trigonal Ca2NCl (calcium nitride chloride) [P-3m1, No. 164] | GLLB-SC | theoretical band gap 4.63 eV
tetragonal PbSiGe2 [P-4m2, No. 115] | r²SCAN+SOC | theoretical band gap 0.00 eV